{"compound": "the reaction hfac* + HCOOH* → Hhfac* + HCOO* on Ru(0001)", "system": "Hhfac: hexafluoroacetylacetone (enol), hfac: hexafluoroacetylacetonate", "method": "optB88-vdW//rev-vdW-DF2", "remark": "not checked against measurements", "reaction energy at infinite separation of the adsorbed species [eV]": -0.63}